{"formula": "rutile germanium dioxide", "case": "He at an interstitial site (He_{i}), in the lowest-energy configuration along its migration path", "xc": "r2SCAN meta-GGA", "remark": "not checked against measurements", "relaxation volume (charge 0) [Å³]": 3.9}
{"formula": "TiSi2 (titanium disilicide)", "sg": "Fddd, #70", "case": "added S atom, on the Si sublattice, displacing the host Si, axes ordered a < b < c", "xc": "r2SCAN meta-GGA", "relaxation volume (192-site supercell) [Å³]": 17.6, "distance from the defect atom to the nearest Ti atom [Å]": 2.47, "Bader charge of the S defect atom [e]": -1.16}
{"formula": "alpha-alumina", "sg": "R-3c, #167", "case": "N–Mg defect pair (N_{O}–Mg_{Al}), most favourable atomic arrangement for each defect charge", "xc": "HSE06 hybrid DFT", "remark": "not checked against measurements", "relaxation volume (charge +1, Fermi level at the valence band top) [Å³]": 8.6, "relaxation volume (charge +1, Fermi level at the conduction band bottom) [Å³]": 16.8}
{"formula": "4H-silicon carbide", "sg": "P63mc, #186", "case": "C–C defect pair (C_{i}–C_{i}), most favourable atomic arrangement for each defect charge", "xc": "r2SCAN meta-GGA", "remark": "not checked against measurements", "relaxation volume (charge +1, Fermi level at the valence band top) [Å³]": 20.6, "relaxation volume (charge +1, Fermi level at the conduction band bottom) [Å³]": 21.0, "slope of the formation energy with tensile biaxial strain in the (001) plane (charge +1, Fermi level at the valence band top) [meV/%]": -779, "slope of the formation energy with tensile strain under uniaxial stress along [100] (charge +1, Fermi level at the valence band top, minimum over orientations) [meV/%]": -436, "slope of the formation energy with tensile strain under uniaxial stress along [100] (charge +1, Fermi level at the valence band top, maximum over orientations) [meV/%]": -64}
{"formula": "zincblende zinc sulfide", "sg": "F-43m, #216", "case": "Co incorporated on the Zn sublattice (Co_{Zn}), most favourable atomic arrangement for each defect charge", "xc": "DD-r²SCAN", "remark": "not checked against measurements", "relaxation volume (charge -1, Fermi level at the valence band top) [Å³]": -3.3, "relaxation volume (charge -1, Fermi level at the conduction band bottom) [Å³]": -13.2, "slope of the formation energy with tensile biaxial strain in the (001) plane (charge -1, Fermi level at the valence band top) [meV/%]": 13, "slope of the formation energy with tensile strain under uniaxial stress along [110] (charge -1, Fermi level at the valence band top, minimum over orientations) [meV/%]": 2, "slope of the formation energy with tensile strain under uniaxial stress along [110] (charge -1, Fermi level at the valence band top, maximum over orientations) [meV/%]": 12}
{"formula": "beta-gallium oxide", "case": "Sn–Be defect pair (Sn_{Ga}–Be_{Ga}), most favourable atomic arrangement for each defect charge", "xc": "r2SCAN meta-GGA", "remark": "not checked against measurements", "relaxation volume (charge +1, Fermi level at the valence band top) [Å³]": -0.8, "relaxation volume (charge +1, Fermi level at the conduction band bottom) [Å³]": 6.4}
{"formula": "diamond-cubic germanium", "case": "Bi–As defect pair (Bi_{Ge}–As_{Ge}), most favourable atomic arrangement for each defect charge", "xc": "HSE06 hybrid DFT", "remark": "the pair may not be bound", "relaxation volume (charge +2, Fermi level at the valence band top) [Å³]": 20.6, "relaxation volume (charge +2, Fermi level at the conduction band bottom) [Å³]": 36.8, "slope of the formation energy with tensile biaxial strain in the (001) plane (charge +2, Fermi level at the valence band top) [meV/%]": -121, "slope of the formation energy with tensile strain under uniaxial stress along [110] (charge +2, Fermi level at the valence band top, minimum over orientations) [meV/%]": -61, "slope of the formation energy with tensile strain under uniaxial stress along [110] (charge +2, Fermi level at the valence band top, maximum over orientations) [meV/%]": -58}
{"formula": "PtSi (platinum silicide)", "sg": "Pnma, #62", "case": "off-center Cl on Pt's site", "xc": "DFT (PBEsol)", "remark": "the crystal distorts easily, so it may depend on the cell; another form may be the real one", "relaxation volume (192-site supercell) [Å³]": 8.7, "distance from the defect atom to the nearest Si atom [Å]": 2.14, "displacement of the Cl defect atom from the center of its site [Å]": 1.00, "Bader charge of the Cl defect atom [e]": -0.72}
{"formula": "rhombohedral LaAlO3", "sg": "R-3c", "case": "Hf on Al's site next to a vacancy of La, in its lowest form at each charge", "xc": "HSE06 hybrid DFT", "remark": "rough, as the host's stress is far from linear; not checked against measurements", "relaxation volume (charge -1, Fermi level at the valence band top) [Å³]": 14.3, "relaxation volume (charge -1, Fermi level at the conduction band bottom) [Å³]": 15.7}
{"formula": "zincblende zinc telluride", "case": "vacancy–P defect pair (V_{Zn}–P_{Te}), most favourable atomic arrangement for each defect charge", "xc": "DD-r²SCAN", "remark": "the pair may not be bound; not checked against measurements", "relaxation volume (charge -2, Fermi level at the valence band top) [Å³]": -25.5, "relaxation volume (charge -2, Fermi level at the conduction band bottom) [Å³]": -59.3, "slope of the formation energy with tensile biaxial strain in the (001) plane (charge -2, Fermi level at the valence band top) [meV/%]": 74, "slope of the formation energy with tensile strain under uniaxial stress along [110] (charge -2, Fermi level at the valence band top) [meV/%]": 37}
{"formula": "wurtzite aluminum nitride", "sg": "P63mc, #186", "case": "Zr–C defect pair (Zr_{Al}–C_{N}), most favourable atomic arrangement for each defect charge", "xc": "DD-r²SCAN", "remark": "not checked against measurements", "relaxation volume (charge -1, Fermi level at the valence band top) [Å³]": 13.4, "relaxation volume (charge -1, Fermi level at the conduction band bottom) [Å³]": 6.4, "slope of the formation energy with tensile biaxial strain in the (001) plane (charge -1, Fermi level at the valence band top) [meV/%]": -511, "slope of the formation energy with tensile strain under uniaxial stress along [100] (charge -1, Fermi level at the valence band top, minimum over orientations) [meV/%]": -208, "slope of the formation energy with tensile strain under uniaxial stress along [100] (charge -1, Fermi level at the valence band top, maximum over orientations) [meV/%]": -169}
{"formula": "monoclinic zirconia", "sg": "P21/c, #14", "case": "Ga–Al defect pair (Ga_{Zr}–Al_{Zr}), most favourable atomic arrangement for each defect charge", "xc": "DD-r²SCAN", "remark": "not checked against measurements", "relaxation volume (charge -2, Fermi level at the valence band top) [Å³]": -2.0, "relaxation volume (charge -2, Fermi level at the conduction band bottom) [Å³]": -2.6, "slope of the formation energy with tensile biaxial strain in the (001) plane (charge -2, Fermi level at the valence band top) [meV/%]": 220, "slope of the formation energy with tensile strain under uniaxial stress along [100] (charge -2, Fermi level at the valence band top) [meV/%]": -48}
{"formula": "quartz (silica)", "sg": "P3221, #154", "case": "Na–Al defect pair (Na_{i}–Al_{Si}), most favourable atomic arrangement for each defect charge", "xc": "HSE06 hybrid DFT", "remark": "not checked against measurements", "relaxation volume (charge 0) [Å³]": 25.9, "slope of the formation energy with tensile biaxial strain in the (001) plane (charge 0) [meV/%]": -122, "slope of the formation energy with tensile strain under uniaxial stress along [100] (charge 0, minimum over orientations) [meV/%]": -81, "slope of the formation energy with tensile strain under uniaxial stress along [100] (charge 0, maximum over orientations) [meV/%]": -46}
{"formula": "cubic BAs", "sg": "F-43m", "case": "interstitial Ti, in the lowest form on its migration path", "xc": "DFT (PBEsol)", "remark": "not checked against measurements", "relaxation volume (charge 0) [Å³]": 15.0}
{"formula": "3C-gallium phosphide", "case": "H–Zn defect pair (H_{i}–Zn_{Ga}), most favourable atomic arrangement for each defect charge", "xc": "DD-r²SCAN", "remark": "not checked against measurements", "relaxation volume (charge 0) [Å³]": 8.9, "slope of the formation energy with tensile biaxial strain in the (001) plane (charge 0) [meV/%]": -58, "slope of the formation energy with tensile strain under uniaxial stress along [110] (charge 0, minimum over orientations) [meV/%]": -38, "slope of the formation energy with tensile strain under uniaxial stress along [110] (charge 0, maximum over orientations) [meV/%]": -19}
{"formula": "ordered Hf0.5Zr0.5O2", "sg": "Pc, #7", "case": "La–C defect pair (La_{Hf}–C_{O}), ordered phase of the alloy, minimum-energy defect configuration at each q", "xc": "HSE06 hybrid DFT", "remark": "the pair may not be bound; not checked against measurements", "relaxation volume (charge -3, Fermi level at the valence band top) [Å³]": 24.6, "relaxation volume (charge -3, Fermi level at the conduction band bottom) [Å³]": 19.4, "slope of the formation energy with tensile biaxial strain in the (001) plane (charge -3, Fermi level at the valence band top) [meV/%]": -416, "slope of the formation energy with tensile strain under uniaxial stress along [100] (charge -3, Fermi level at the valence band top) [meV/%]": -50}